{"compound": "gaseous RhOI2⁺", "system": "triplet, rearranged, cation of: diiodooxorhodium", "method": "ωB97X-D3(BJ)", "E_ZPE [eV]": 0.106}
{"compound": "gaseous MoH2F⁻", "system": "quintet, anion of: fluorodihydridomolybdenum", "method": "ωB97X-D3(BJ)", "E_ZPE [eV]": 0.298}
{"compound": "gaseous InI3⁻", "system": "doublet, anion of: indium triiodide", "method": "ωB97X-D3(BJ)", "E_ZPE [eV]": 0.041}
{"compound": "gaseous MoO2S⁻", "system": "doublet, anion of: dioxosulfidomolybdenum", "method": "ωB97X-D3(BJ)", "E_ZPE [eV]": 0.186}
{"compound": "gaseous Nb(SH)⁺", "system": "quartet, cation of: (sulfanyl)niobium", "method": "ωB97X-D3(BJ)", "E_ZPE [eV]": 0.224}
{"compound": "gaseous BaF", "system": "name: barium monofluoride", "method": "ωB97X-D3(BJ)", "E_ZPE [eV]": 0.029, "ω_harm [1/cm]": 470}
{"compound": "gaseous MoCl3(NCMe)", "system": "name: (acetonitrile)trichloromolybdenum", "method": "ωB97X-D3(BJ)", "E_ZPE [eV]": 1.389}
{"compound": "gaseous InCl2(NMe3)⁻", "system": "singlet, anion of: dichloro(trimethylamine)indium", "method": "ωB97X-D3(BJ)", "E_ZPE [eV]": 3.377}
{"compound": "gaseous RuH2F2⁻", "system": "doublet, anion of: difluorodihydridoruthenium", "method": "ωB97X-D3(BJ)", "E_ZPE [eV]": 0.451, "lowest harmonic wavenumber ν̃_min [1/cm]": 138, "maximum harmonic wavenumber ν̃_max [1/cm]": 2168}
{"compound": "gaseous TiI3⁻", "system": "triplet, anion of: titanium triiodide", "method": "ωB97X-D3(BJ)", "E_ZPE [eV]": 0.051}
{"compound": "gaseous SiF(OSiH3)⁻", "system": "doublet, anion of: fluoro(siloxo)silicon", "method": "ωB97X-D3(BJ)", "E_ZPE [eV]": 0.858, "lowest harmonic wavenumber ν̃_min [1/cm]": 49, "maximum harmonic wavenumber ν̃_max [1/cm]": 2204}
{"compound": "gaseous TiCl4(AsH3)⁻", "system": "doublet, anion of: (arsine)tetrachlorotitanium", "method": "ωB97X-D3(BJ)", "E_ZPE [eV]": 0.801}
{"compound": "gaseous ZrBr4⁺", "system": "doublet, cation of: zirconium tetrabromide", "method": "ωB97X-D3(BJ)", "E_ZPE [eV]": 0.095, "lowest harmonic wavenumber ν̃_min [1/cm]": 43, "maximum harmonic wavenumber ν̃_max [1/cm]": 376}
{"compound": "gaseous YOF", "system": "name: fluorooxoyttrium", "method": "ωB97X-D3(BJ)", "E_ZPE [eV]": 0.098}
{"compound": "gaseous FeCl2(CO)4", "system": "name: tetracarbonyldichloroiron", "method": "ωB97X-D3(BJ)", "E_ZPE [eV]": 1.007}
{"compound": "gaseous InHEt2⁺", "system": "doublet, cation of: diethylhydridoindium", "method": "ωB97X-D3(BJ)", "E_ZPE [eV]": 3.658}
{"compound": "gaseous Mo(C6H6)(CO)2⁺", "system": "doublet, cation of: (benzene)dicarbonylmolybdenum", "method": "ωB97X-D3(BJ)", "E_ZPE [eV]": 3.257}
{"compound": "gaseous GaHF⁻", "system": "singlet, anion of: fluorohydridogallium", "method": "ωB97X-D3(BJ)", "E_ZPE [eV]": 0.149}
{"compound": "gaseous V(OiPr)2⁺", "system": "triplet, cation of: diisopropoxovanadium", "method": "ωB97X-D3(BJ)", "E_ZPE [eV]": 5.386}
{"compound": "gaseous InCl3(NCMe)⁻", "system": "doublet, in loosely held pieces, anion of: (acetonitrile)trichloroindium", "method": "ωB97X-D3(BJ)", "E_ZPE [eV]": 1.339}
{"compound": "gaseous ScH(NHMe)2", "system": "name: hydridobis(methylamido)scandium", "method": "ωB97X-D3(BJ)", "E_ZPE [eV]": 3.040}
{"compound": "gaseous TaO(OMe)", "system": "name: methoxooxotantalum", "method": "ωB97X-D3(BJ)", "E_ZPE [eV]": 1.220, "lowest harmonic wavenumber ν̃_min [1/cm]": 82, "maximum harmonic wavenumber ν̃_max [1/cm]": 3153}
{"compound": "gaseous MnOF⁺", "system": "quartet, cation of: fluorooxomanganese", "method": "ωB97X-D3(BJ)", "E_ZPE [eV]": 0.099}
{"compound": "gaseous GeH2(OMe2)⁺", "system": "doublet, cation of: (dimethyl ether)dihydridogermanium", "method": "ωB97X-D3(BJ)", "E_ZPE [eV]": 2.655}
{"compound": "gaseous Zr(NMe2)(OH)2", "system": "name: (dimethylamido)dihydroxozirconium", "method": "ωB97X-D3(BJ)", "E_ZPE [eV]": 2.906}
{"compound": "gaseous HfBr(NMe2)⁻", "system": "doublet, anion of: bromo(dimethylamido)hafnium", "method": "ωB97X-D3(BJ)", "E_ZPE [eV]": 2.205}
{"compound": "gaseous RhCp(C2H4)(CO)", "system": "name: carbonyl(cyclopentadienyl)(ethylene)rhodium", "method": "ωB97X-D3(BJ)", "E_ZPE [eV]": 4.044}
{"compound": "gaseous TaHF2", "system": "name: difluorohydridotantalum", "method": "ωB97X-D3(BJ)", "remark": "a ground state's spin is unsure", "E_ZPE [eV]": 0.258}
{"compound": "gaseous c-C4H2F6⁺", "system": "doublet, rearranged, cation of: 1,1,2,2,3,3-hexafluorocyclobutane", "method": "ωB97X-D3(BJ)", "E_ZPE [eV]": 1.718}
{"compound": "gaseous W(PF3)⁻", "system": "doublet, anion of: (trifluorophosphine)tungsten", "method": "ωB97X-D3(BJ)", "remark": "a ground state's spin is unsure", "E_ZPE [eV]": 0.246, "lowest harmonic wavenumber ν̃_min [1/cm]": 121, "maximum harmonic wavenumber ν̃_max [1/cm]": 819}
{"compound": "gaseous MoCl(NMe2)⁺", "system": "quartet, cation of: chloro(dimethylamido)molybdenum", "method": "ωB97X-D3(BJ)", "E_ZPE [eV]": 2.273}
{"compound": "gaseous WHCl⁻", "system": "sextet, anion of: chlorohydridotungsten", "method": "ωB97X-D3(BJ)", "E_ZPE [eV]": 0.141}